| compound | space group | method | reflectance at 450 nm [%] | reflectance at 550 nm [%] | reflectance at 633 nm [%] | reflectance at 650 nm [%] |
|---|---|---|---|---|---|---|
| TiNbAl2 | P4/mmm | DFT-r2SCAN | 48 | 49 | 52 | 53 |
| EuPaP2 | R-3m | DFT-r2SCAN | 40 | 38 | 36 | 34 |